Computed values

crystal & space group & system & functional & remark & result \\
\hline
Sb$_5$AsTe$_3$ & P3m1 & - & r2SCAN+rVV10 & - & B$_0$ 36 GPa \\
Y$_{11}$AgNb$_3$ReO$_{28}$ (12$\bar{2}$) surface & P1 & - & r2SCAN meta-GGA & may be polar & surface formation energy 0.91 J m⁻² \\
NbNiB & Cmcm & (010) surface, no spin & r2SCAN meta-GGA & - & E$_{vac}$ − E$_F$ 4.96 eV \\
Ho$_6$Ir$_5$ & Immm & - & r2SCAN meta-GGA & - & formation enthalpy -0.95 eV per atom \\
RhTa$_7$Nb$_7$ReO$_{40}$ & P1 & - & r2SCANh & - & formation enthalpy -2.70 eV per atom \\
LiMgGeO$_2$(BO$_3$) & Pbam & fluorine at the oxygen position ($\mathrm{F_{O}}$) & the study of a defect in HSE06 (on r2SCAN+rVV10's structures) & - & dopant donor level below the CBM (HSE06) 1.16 eV; defect acceptor ionization energy E$_A$ − E$_V$ calculated with HSE06 4.53 eV; HSE06 ionization energy of the deepest defect level, measured from the nearer band edge 1.16 eV \\
NaGaSi2O6 & Pbcn & - & r2SCAN meta-GGA & - & density 3.90 g/cc; decomposition energy (negative if stable) 23 meV per atom; cohesive energy per atom 5.70 eV per atom \\
Mg$_5$TeSe$_3$S & P3m1 & - & r2SCAN meta-GGA & - & calculated smallest direct band-gap energy E$_g$,dir 1.71 eV \\
GaAl$_2$Sb$_3$ & Imm2 & - & r2SCAN+rVV10 & - & formation enthalpy -0.23 eV per atom \\
NdNiAl (10$\bar{1}$0) surface & P$\bar{6}$2m & NM calculation & r2SCAN meta-GGA & - & E$_{vac}$ − E$_F$ 2.65 eV \\
Sc$_6$Ta$_3$C$_6$S$_2$Br & P$\bar{3}$m1 & - & GGA-PBEsol & - & magnetic moment per atom 0.00 μ_B/atom \\
SnSiO$_4$ & I4$_1$/amd & - & r2SCAN, without spin-orbit coupling, over all directions & - & electron band mass 0.31 m0 \\